Simulation summary

P42/nmc tetragonal HfO2, Er on 18.8% of cation sites, compensating O vacancies on 4.69% of O sites, zero stress, one Hf26Er6O61 special quasirandom structure (SQS) by hybrid DFT (HSE06) (remark: not checked against measurements; the tetragonal cell is distorted, and is tetragonal only on average; the cell is held, and may deform if free; nearer to cubic than to tetragonal) -> mean high-frequency relative permittivity 4.30
low-density amorphous InGaZnO4 (5.53 g/cm³), In atom (bonded to 5 O; 2.78 Å from the defect) at interstitial H (charge -1; as a hydroxyl; nearest metals Ga at 2.4 Å, In at 2.8 Å, In at 2.8 Å, Ga at 2.9 Å and Zn at 2.9 Å) by LAK on r²SCAN geometries (remark: such values missed their lab check, which had only other elements; a learned potential made the glass; it may ionize in a larger cell; metals trap two of the electrons, and in HSE06 such forms are almost never as stable as charge +1; includes a lasting rearrangement of the glass) -> C_Q(¹¹⁵In) -265 MHz
parallel bilayer of ZrS2 on H-MoTe2 in AbA BcA stacking, bottom-up stacking notation, uppercase anions, strained into a commensurate 1×1 cell by optB86b-vdW (remark: not checked against measurements; rough, as the gap is nearly or fully closed) -> potential step (top vacuum minus bottom vacuum) -453.1 mV, interlayer shear mode frequency in the rigid-layer approximation 19.4 1/cm, interlayer breathing mode frequency in the rigid-layer approximation 35.6 1/cm
oxygen interstitial (O_i) in amorphous In-Ga oxide with In:Ga = 2:1, site that forms a peroxide in charge state 0, with one O bonded to Ga at 1.96 and 2.23 Å and the other to Ga at 1.96 Å and In at 2.28 Å by DFT (r2SCAN) (remark: a learned potential made the glass; not checked against measurements, and a related check on crystals missed; the RPA puts such levels lower in energy; one site in one model) -> (0/2-) transition level below the conduction band 0.55 eV
GaAs (F-43m), P_Ga at the As core of the 90° Shockley partial dislocation, Burgers vector 1/6⟨112⟩, line along ⟨110⟩, glide plane (111), core structure: glide set, with the double-period reconstruction, one defect per 16.0 Å of line by HSE06 on r²SCAN geometries (remark: the same calculation in r2SCAN missed its lab check in Si; the core shifts or is rebuilt, so it depends on the defects' spacing) -> binding energy to the dislocation in charge state 0 (positive = attractive) 1.34 eV
a-InGaO (In:Ga = 1:2), O atom (bonded to 2 In and 1 Ga; 3.94 Å from the defect) at interstitial H (charge +1; as a hydroxyl; nearest metals Ga at 2.4 Å, In at 2.5 Å, Ga at 2.6 Å, In at 2.7 Å and Ga at 2.8 Å) by DFT (r2SCAN) (remark: such values missed their lab check; a learned potential made the glass) -> NQCC C_Q for ¹⁷O 5.57 MHz, asymmetry parameter η of the electric field gradient tensor 0.84
borophosphosilicate glass with three B and two P to 14 Si (modelled as Si28B6P4O75), reaction P=O + HF → P(F)-OH of one molecule with one P=O bond, at one 1.45 Å bond picked as typical, with the attacked P bonded to O at 1.45, O at 1.54, O at 1.57 and O at 1.60 Å, and the double bond's O to 1 P, with the molecule beside it, before it reacts by r²SCAN+rVV10 (remark: the glass is a bond-switching model) -> distance from the attacked P to the double bond's O 1.47 Å, distance of the molecule's fluorine atom from the attacked phosphorus atom 2.85 Å, F(molecule)–H(transferred) distance 0.96 Å, distance from the double bond's O to the transferred H 1.70 Å
Al3Ru2 (I4/mmm), oxygen trapped by the ruthenium vacancy by r²SCAN+rVV10 on rescaled r²SCAN geometries (remark: not checked against measurements) -> log10 of the vacancy-to-host-atom ratio at which half of the oxygen is trapped at 100 °C -36.9, log10 of the vacancy-to-host-atom ratio at which half of the oxygen is trapped at 400 °C -20.5, log10 of the vacancy-to-host-atom ratio at which half of the oxygen is trapped at 800 °C -12.9
amorphous In-Ga-Zn-O (In:Ga:Zn = 2:1:3), O atom (bonded to 2 In, 1 Ga and 1 Zn; to 2 In and 1 Ga without the defect; 3.03 Å from the defect) at an O vacancy (charge +2; the missing O was bonded to 2 In, 1 Ga and 1 Zn; nearest metals In at 2.2 Å, Ga at 2.3 Å, In at 2.3 Å, Zn at 2.9 Å and Zn at 3.4 Å) by DFT (r2SCAN) (remark: not checked against measurements; a learned potential made the glass; includes a lasting rearrangement of the glass; without the cell's charged background, about 0.2 eV higher per unit of positive charge; with the core hole its sign may differ) -> initial-state oxygen 1s core-electron binding energy minus its mean value in the film without defects -0.12 eV, initial-state O 1s core-level binding energy shift relative to the same atom in the defect-free structure 0.25 eV
COH adsorbed on Rh(111) by rev-vdW-DF2 (remark: this method missed its lab check) -> ΔE_form with CH4, H2O and H2 gases as the energy reference 0.84 eV
InAs (F-43m), B solute atom at an In lattice site, coherent TB on (111),, rotation twin, q = 0 by HSE06 on r²SCAN geometries (remark: not checked against measurements) -> E_seg at the site nearest the fault plane, negative for binding 0.043 eV, E_seg at the most stable site near the fault, negative for binding -0.019 eV
Cl atom loss from gaseous GaCl(OH)2 to form Ga(OH)2 by r²SCAN-D4//ωB97X-D3(BJ) (remark: not checked against measurements) -> 0 K bond dissociation energy 4.20 eV